Simulation summary

An O atom (bonded to 1 In, 2 Ga and 1 Zn; 2.95 Å from the defect) at an O vacancy (charge +2; the missing O was bonded to 3 Ga; nearest metals Ga at 1.7 Å, Ga at 2.1 Å, Ga at 2.7 Å, Ga at 2.7 Å and In at 3.3 Å) in amorphous InGaZnO4 (cooled at 3 K/ps) was studied in HSE06 on r2SCAN geometries (remark: such values missed their lab check; a learned potential made the glass; includes a lasting rearrangement of the glass), where its quadrupole coupling C_Q of ¹⁷O equals -2.63 MHz.